Calculated properties

At the Boltzmann equation in r2SCAN level, Au₂SiO₃ (#63) shows a coherence fraction κ_C/(κ_P + κ_C) at 300 K from r2SCAN BTE calculations of 12.85 %, a lattice thermal conductivity anisotropy ratio κ_max/κ_min at 300 K (BTE, r2SCAN) of 2.76, a minimum over directions of the r2SCAN lattice thermal conductivity (LTC) at 300 K of 1.76 W/(m K), an average frequency-normalised phonon linewidth at 300 K (Boltzmann transport, r2SCAN) of 6.45 % and an orientation-averaged phonon thermal conductivity at 300 K from r²SCAN Boltzmann transport calculations of 2.87 W/(m K).
At the DFT-r2SCAN level, Sc₁₂Ni₅In (#71) shows a mean atomic volume of 19.7 Å3/atom.
At the a learned potential, harmonic, on a structure that the potential relaxed and DFT didn't level, Gd₂InSbO₇ (#74) shows a wavenumber of the lowest-lying q = 0 optical phonon computed with an ML potential (negative for an unstable mode) of 51 cm-1, a MLIP highest zone-center phonon frequency without the non-analytical correction of 808 cm-1, a lowest vibrational wavenumber among modes that double the unit cell (machine-learned force field, negative when imaginary) of 46 cm-1, a largest imaginary phonon frequency from a machine-learning potential (given as negative, 0 if none) of 0 cm-1, a highest phonon wavenumber calculated with a machine-learning force field of 814 cm-1 and a ⟨ω_ph⟩ (ML potential) of 344 cm-1.
At the DFT-r2SCAN level, antiperovskite Ce₃AlN (#221) shows a shear modulus μ of 47 GPa and a modulus of elasticity of 113 GPa.
According to DFT-r2SCAN, InHf₄N₃ (#194) has a majority-minus-minority spin polarisation of the current of 0.00 %, an ω_p,min over all directions of 2.74 eV, an intraband plasma frequency maximised over crystal directions of 2.87 eV, a bulk resistivity times mean free path, ρ_0λ of 28.3 10⁻¹⁶ Ω m², a ρ_0λ along the optimal transport axis of 27.5 10⁻¹⁶ Ω m² and a (ρλ)_max (worst axis) of 29.8 10⁻¹⁶ Ω m².
At the r2SCAN, harmonic level, Ti₄CN₃ (#221) (element: Ti) shows a minimum optical phonon frequency at q = 0 (r2SCAN, imaginary given as negative) of 278 cm-1, a frequency of the top phonon branch at Γ at the r2SCAN level, ignoring LO-TO splitting of 618 cm-1, a lowest cell-doubling phonon frequency (r2SCAN, negative if imaginary) of 158 cm-1, a frequency of the most unstable phonon mode from r2SCAN (negative, or 0 if all modes are stable) of 0 cm-1, a phonon cutoff frequency from r2SCAN of 692 cm-1 and a mode-averaged phonon frequency ω_avg from the r2SCAN meta-GGA of 409 cm-1.
At the r2SCAN+rVV10 level, Hf₄C₃Sb (#194) shows a bulk modulus K of 193 GPa.
At the HSE06 with independent particles, at long wavelengths level, YCr(BO₃)₂ (#148) shows a long-wavelength birefringence in the independent-particle approximation with HSE06 bands of 0.072 and a long-wavelength refractive index (HSE06-IPA) of 1.82.